DFT results

Ca2Ge7O16 (space group P-4b2), (201) surface, ending in O over Ge and, on the other side, ending in O over GeO, O, O and GeO / DFT-r2SCAN / averaged surface energy E_surf 1.01 J/m² / energy of occupied surface states above the valence band maximum 0.57 eV / unoccupied surface-state depth (E_c − E_ss) 0.28 eV / azimuthally averaged mean surface stress (tensile > 0) 1.3 N/m
HfV2 (space group I4_122), (001)-oriented surface, 2 V termination above Hf and, on the other side, Hf termination above 2 V / DFT-r2SCAN / averaged surface energy E_surf 2.19 J/m² / azimuthally averaged mean surface stress (tensile > 0) 2.3 N/m
Y8Ge3AsTe4 (space group R-3m), (0001)-oriented surface, half a plane of Te termination above 4 Y / r2SCAN+rVV10 / averaged surface energy E_surf 1.18 J/m² / azimuthally averaged mean surface stress (tensile > 0) 0.0 N/m
Sc2Co12P7 (space group P-6), (11-20) surface, ending in CoP over P and, on the other side, ending in Co over Sc2P, Co and P / DFT-r2SCAN / averaged surface energy E_surf 2.32 J/m² / azimuthally averaged mean surface stress (tensile > 0) 0.9 N/m
ScRh4In3 (space group I4/mmm), (101) surface, ending in half a plane of Rh over In, Rh, In, Rh and Sc and, on the other side, ending in half a plane of Rh over In, Rh and Sc / DFT-r2SCAN / averaged surface energy E_surf 1.68 J/m² / azimuthally averaged mean surface stress (tensile > 0) 2.2 N/m
Sc4GeSe3 (space group I4/mmm), (101)-oriented surface, ScSe termination above ScGe and, on the other side, ScSe termination above ScSe and ScGe / DFT-r2SCAN / averaged surface energy E_surf 0.88 J/m² / azimuthally averaged mean surface stress (tensile > 0) 1.0 N/m
V3Cr3Ga2 (space group R32), (10-11)-oriented surface, VCrGa termination above Cr and, on the other side, V termination above VCrGa / DFT-r2SCAN / averaged surface energy E_surf 2.13 J/m² / azimuthally averaged mean surface stress (tensile > 0) 1.3 N/m
Ag2HgGeTe4 (space group I-4), (110) surface, ending in AgGeTe2 over Te and, on the other side, ending in Te over AgHg / r2SCAN+rVV10 / averaged surface energy E_surf 0.41 J/m² / azimuthally averaged mean surface stress (tensile > 0) 0.8 N/m
Ba2Mg17 (space group R-3m), (11-20)-oriented surface, 2 Mg termination above Mg and, on the other side, Ba2Mg5 termination above 2 Mg / DFT-r2SCAN / averaged surface energy E_surf 0.72 J/m² / azimuthally averaged mean surface stress (tensile > 0) 0.2 N/m
Ti5Ga4 (space group P6_3/mcm), (0001)-oriented surface, Ti2Ga termination above Ti3Ga3 and, on the other side, Ti3Ga3 termination above Ti2Ga / DFT-r2SCAN / averaged surface energy E_surf 1.88 J/m² / azimuthally averaged mean surface stress (tensile > 0) 1.5 N/m
Ba2Ir2InSn3 (space group Cm), (100) surface, ending in half a plane of Ba over InSn and, on the other side, ending in half a plane of Ba over Ba and 2 Sn / DFT-r2SCAN / averaged surface energy E_surf 0.70 J/m² / azimuthally averaged mean surface stress (tensile > 0) 0.3 N/m
Cr3AlB4 (space group Pmmm), (010)-oriented surface, CrAlB2 termination above Cr2B2 and, on the other side, Cr2B2 termination above CrAlB2 / DFT-r2SCAN / averaged surface energy E_surf 3.14 J/m² / azimuthally averaged mean surface stress (tensile > 0) 3.2 N/m
B19 TiPd, (101)-oriented surface, Ti termination above Ti and, on the other side, Pd termination above Pd / DFT-r2SCAN / averaged surface energy E_surf 1.94 J/m² / azimuthally averaged mean surface stress (tensile > 0) 0.6 N/m
MgMo2Si2 (space group P4/mbm), (001)-oriented surface, MgSi2 termination above 2 Mo and, on the other side, 2 Mo termination above MgSi2 / DFT-r2SCAN / averaged surface energy E_surf 3.05 J/m² / azimuthally averaged mean surface stress (tensile > 0) 1.2 N/m
ordered Sn0.75Ge0.25Te (space group P4/mmm), (100)-oriented surface, half a plane of Sn2Te2 termination above SnGeTe2 / r2SCAN+rVV10 / averaged surface energy E_surf 0.47 J/m² / azimuthally averaged mean surface stress (tensile > 0) 0.3 N/m
Ga2Te2Se (space group Cc), (110)-oriented surface, Ga termination above Te and, on the other side, Te termination above Te and Ga / r2SCAN+rVV10 / averaged surface energy E_surf 0.56 J/m² / azimuthally averaged mean surface stress (tensile > 0) 0.1 N/m
ordered ZnSe0.75S0.25 (space group P-43m), (110)-oriented surface, Zn2Se2 termination above Zn2SeS and, on the other side, Zn2SeS termination above Zn2Se2 / DFT-r2SCAN / averaged surface energy E_surf 0.44 J/m² / azimuthally averaged mean surface stress (tensile > 0) 0.3 N/m
Bi3PdO7 (space group C2221), (001) surface, ending in 2 O over BiPd and, on the other side, ending in Bi2O3 over 2 O / DFT-r2SCAN / averaged surface energy E_surf 0.61 J/m² / azimuthally averaged mean surface stress (tensile > 0) 1.0 N/m
ZnCr2SnO6 (space group R3), (01-15)-oriented surface, O termination above Zn and, on the other side, O termination above O and CrSn / r2SCAN+U / averaged surface energy E_surf 1.73 J/m² / energy of occupied surface states above the valence band maximum 0.93 eV / unoccupied surface-state depth (E_c − E_ss) 0.61 eV / azimuthally averaged mean surface stress (tensile > 0) 1.3 N/m
antiperovskite Fe3PtN, (110)-oriented surface, FePtN termination above 2 Fe and, on the other side, 2 Fe termination above FePtN / DFT-r2SCAN / averaged surface energy E_surf 2.12 J/m² / azimuthally averaged mean surface stress (tensile > 0) 0.2 N/m
Ca3Pt7Al2 (space group R-3m), (10-11)-oriented surface, Ca termination above Pt and, on the other side, Pt termination above Ca / DFT-r2SCAN / averaged surface energy E_surf 1.48 J/m² / azimuthally averaged mean surface stress (tensile > 0) 1.2 N/m
CaV3Sb4 (space group Fmmm), (111)-oriented surface, VSb termination above Sb and, on the other side, Sb termination above V and Sb / DFT-r2SCAN / averaged surface energy E_surf 0.86 J/m² / azimuthally averaged mean surface stress (tensile > 0) 0.4 N/m
MoBe12 (space group I4/mmm), (101)-oriented surface, Be termination above 4 Be and, on the other side, Be termination above MoBe4 / DFT-r2SCAN / averaged surface energy E_surf 2.36 J/m² / azimuthally averaged mean surface stress (tensile > 0) 1.7 N/m
AgCuHgSnS4 (space group I-4), (101)-oriented surface, half a plane of Hg termination above S / DFT-r2SCAN / averaged surface energy E_surf 0.38 J/m² / azimuthally averaged mean surface stress (tensile > 0) -0.2 N/m
brownmillerite dicalcium aluminate, (110)-oriented surface, half a plane of Al termination above CaO / DFT-r2SCAN / averaged surface energy E_surf 1.50 J/m² / unoccupied surface-state depth (E_c − E_ss) 1.49 eV / azimuthally averaged mean surface stress (tensile > 0) -0.7 N/m
Y3Co3Al (space group Cmcm), (001)-oriented surface, YCo termination above Y and, on the other side, Y termination above Co / DFT-r2SCAN / averaged surface energy E_surf 1.32 J/m² / azimuthally averaged mean surface stress (tensile > 0) 0.8 N/m
LuNi4Cd (space group F-43m), (111)-oriented surface, half a plane of Cd termination above Ni and, on the other side, half a plane of Cd termination above 3 Ni / DFT-r2SCAN / averaged surface energy E_surf 1.96 J/m² / azimuthally averaged mean surface stress (tensile > 0) 1.7 N/m
Zr6MnTe2 (space group P-62m), (11-20) surface, ending in 2 Zr over MnTe2 and, on the other side, ending in Zr over 2 Zr / DFT-r2SCAN / averaged surface energy E_surf 1.28 J/m² / azimuthally averaged mean surface stress (tensile > 0) 0.5 N/m
Heusler MgNi2Sb, (111)-oriented surface, Mg termination above Ni and, on the other side, Ni termination above Sb / DFT-r2SCAN / averaged surface energy E_surf 1.11 J/m² / azimuthally averaged mean surface stress (tensile > 0) 2.2 N/m
Zr3TaC4 (space group Pm-3m), (100)-oriented surface, ZrTaC2 termination above Zr2C2 and, on the other side, Zr2C2 termination above ZrTaC2 / DFT-r2SCAN / averaged surface energy E_surf 1.64 J/m² / azimuthally averaged mean surface stress (tensile > 0) 3.0 N/m
antiperovskite Sr3SnO (space group Pm-3m), (100) surface, ending in SrSn over Sr2O and, on the other side, ending in Sr2O over SrSn / r2SCAN+rVV10 / averaged surface energy E_surf 0.98 J/m² / azimuthally averaged mean surface stress (tensile > 0) 0.9 N/m
WAl4 (space group Cm), (010)-oriented surface, Al termination above 2 Al and, on the other side, W termination above Al / DFT-r2SCAN / averaged surface energy E_surf 1.61 J/m² / azimuthally averaged mean surface stress (tensile > 0) 1.6 N/m